Simulation summary

When Ta2CdO6 (C2/m) is calculated with MACE-MPA-0 (machine-learned potential), the formation enthalpy is -2.65 eV atom⁻¹. We ran DFT (r2SCAN) on YNi2B2 (Fddd) (-1% uniaxial strain along [001]) and found that its atomic volume is 12.2 A^3/atom. When Pb2SnSTe2 (P-3m1) is calculated with DFT-PBEsol, the formation enthalpy is -0.39 eV atom⁻¹. We ran GW (G₀W₀@r²SCAN) on BiLaBa2O6 (C2/m) and found that its computed band gap Eg is 3.72 eV. Experimentally, BiLaBa2O6 (C2/m) has an optical gap of 1.77 eV (monoclinic double perovskite, powder, diffuse reflectance). We ran CAM-B3LYP on reidite (ZrSiO4) (I41/a) (under biaxial strain of -0.75% in the (110) plane) and found that its computed band gap Eg is 9.41 eV. Experiment gives unstrained ZrSiO4 (phase not stated) a band gap of 6.5 eV (approximate). When 4H-SiC (sheared by +1.5% between the [1-100] and [11-20] axes) is calculated with GFN1-xTB (tight binding) (remark: doubtful), the electron effective mass m* is 0.54 m_e. Measurements on unstrained SiC (4H, P63mc) find an electron mass of 0.36 m_e (conductivity). We ran DFT (r2SCAN) on ZrAg3Se4 (Pmm2) and found that its density of states N(E) averaged over approximately EF ± 0.4 eV is 0.407 states/eV per atom. We ran DFT-PBEsol on AlMn4W (F-43m) (remark: without LO-TO splitting) and found that its highest Γ-point phonon frequency is 405 cm⁻¹. When NiAu9Ta2 (P4/mmm) is calculated with DFT (r2SCAN), the computed band gap Eg is 0.00 eV. When La2Cr2C3 (C2/m) is calculated with PET-OMat-S (machine-learned potential) (remark: without LO-TO splitting), the highest Γ-point phonon frequency is 709 cm⁻¹. We ran MS-PBEl on MgCdY6Sn4 (P4/mmm) (remark: doubtful: it includes the strain energy of another functional's geometry) and found that its formation enthalpy is -0.57 eV atom⁻¹. We ran SOGGA on AgHg4 (I4/m) and found that its formation enthalpy is 0.03 eV atom⁻¹.